Simulation summary

With r²SCAN, we obtain for TlSbO4 (No. 14) a clamped-ion permittivity ε∞ computed with the r2SCAN functional of 5.31.
Calculations on BaLa8Ir5 (No. 87) with r²SCAN yield a formation energy of -0.50 eV/atom.
Calculations on Na2AgP (No. 63) with r2SCAN, of the electrons alone, at long wavelengths yield a Δn of 0.962 and a refr. index of 2.979.
Calculations on Mg2CrGa3 (No. 63) with r²SCAN yield a crystal density of 4.99 g/cm^3, an energy relative to competing phases of -28 meV per atom, an energy of cohesion of 2.75 eV/atom and a N(EF) of 0.26 per eV per atom.
Calculations on TaV3 (Fm-3m) with GGA-PBEsol yield a bulk modulus B0 of 196 GPa.
With HSE, we obtain for Cu2CdGeSeS3 (No. 8) a magnetic moment per atom of 0.00 μ_B/atom.
Calculations on K3VO4 (potassium orthovanadate) (No. 121) with r²SCAN yield a formation energy of -2.31 eV/atom.
Calculations on CeCd(PO4)2 (No. 119) with the Bethe-Salpeter equation (on r2SCAN's bands) yield a BSE binding energy of the lowest singlet exciton of 1.095 eV, an E(S1) − E(T1) of 100.1 meV, an oscillator strength of the first bright exciton along its strongest polarization direction of 0.5 per nm³, a total oscillator strength f_tot of the first bright exciton of 0.15 per nm³, an offset above S1 of the lowest singlet exciton that is not optically dark of 0.000 meV and an energy of the first bright exciton relative to the lowest singlet exciton of 0.000 meV.
Calculations on wurtzite magnesium selenide (No. 186) with r²SCAN yield a κL along the highest-κ direction at 300 K (r2SCAN, BTE) of 27.61 W/mK.
With r²SCAN, we obtain for LuPtSn (No. 189) a shear modulus G of 62 GPa and an elastic modulus of 159 GPa.
Calculations on Hf3ZrBN3 (No. 160) with r²SCAN yield an average volume per atom of 12.3 A^3/atom.
With r2SCAN, harmonic, we obtain for Sm3CdN (Pm-3m) a lowest Γ-point optical phonon frequency (r2SCAN, negative if imaginary) of 72 cm⁻¹, a r2SCAN maximum zone-center phonon frequency without the nonanalytic correction of 339 cm⁻¹, a lowest r2SCAN phonon frequency at zone-boundary points q = G/2 (negative if imaginary) of -42 cm⁻¹, a phonon ω_min (r2SCAN, negative if imaginary, else 0) of -42 cm⁻¹, a highest phonon frequency calculated with r2SCAN of 429 cm⁻¹ and a r2SCAN octahedral tilt mode frequency (negative if imaginary) of -42 cm⁻¹.